DFT results

compound & symmetry & theory & remark & top optical phonon [cm-1] \\
\hline
ordered Sc$_{0.8}$Al$_{0.2}$N & Immm, no. 71 & PET-OMAD-S (machine-learned potential) & without LO-TO splitting & 696 \\